DFT (r2SCAN) predicts that HfCrC2 [R-3m] has a net magnetization of 0.47 μ_B/atom.